Simulation summary

When an inhibitor layer of ethanol (bound by EtOH + OH* → C2H5O* + H2O) on amorphous Al2O3 with 7.2 OH per 100 Å² of surface (cell footprint 1.11 nm²) is calculated with rev-vdW-DF2//r²SCAN+rVV10 (remark: r2SCAN+rVV10 missed its lab check on layers' densities and losses; one patch of a glass that a learned potential made; the slab has a lower form), the incremental reaction energy per molecule from 0 to 0.9 molecules per nm² is -0.21 eV, the incremental reaction energy per molecule from 0.9 to 1.8 molecules per nm² is -0.14 eV, the incremental reaction energy per molecule from 1.8 to 2.7 molecules per nm² is -0.13 eV, the incremental reaction energy per molecule from 2.7 to 3.6 molecules per nm² is -0.16 eV, the incremental reaction energy per molecule from 3.6 to 4.5 molecules per nm² is 0.09 eV and the incremental reaction energy per molecule from 4.5 to 5.4 molecules per nm² is 0.25 eV. We ran RPBE//rev-vdW-DF2 on N2/NiAl(110) with mixed Al/Ni termination (remark: the same calculation in rev-vdW-DF2 missed its lab check) and found that its surface binding energy of the adsorbate, E_b (negative if bound) is 0.22 eV and its formation energy relative to NH3(g) and H2(g) is 1.83 eV. When Ca,O-codoped wurtzite AlN with 4.17% of the cation sites occupied by Ca and 4.17% of the anion sites by O (relaxed lattice parameters and positions (zero stress), one Al46Ca2N46O2 SQS, no configurational averaging) is calculated with r²SCAN+rVV10, the static k value perpendicular to the c-axis at fixed strain is 7.88 and the static dielectric constant parallel to c at constant strain, ε_∥^S is 9.51. We ran PBEsol + dilute-defect thermodynamics with r²SCAN vibrations on Hf_Si–Si_i defect pair in Hf2Si (space group I4/mcm) (lowest-energy structure identified) (remark: not checked against measurements) and found that its log₁₀ of the thermal-equilibrium defect concentration per lattice site at 400 °C at exact stoichiometry is -50.0, its log10 of the equilibrium defect concentration per lattice site at 400 °C with 0.2 at.% excess Hf is -43.1 and its log10 of the equilibrium defect concentration per lattice site at 400 °C with 0.2 at.% excess Si is -55.3.